Within rev-vdW-DF2, the reaction CH3CH(CH3)O* → CH3C(CH3)O* + H* on Si/Ti-terminated Ti5Si3(0001) (remark: the program warned about an electronic state; the barrier may be too low, as DFT didn't follow the whole path) is found to have a C-H distance in the transition state (breaking bond) of 1.74 Å, a magnitude of the transition state's imaginary frequency (rigid slab) of 349 cm-1, a net Bader charge on the adsorbate in the transition state of -1.24 e and a zero-point correction to the forward barrier of -0.18 eV.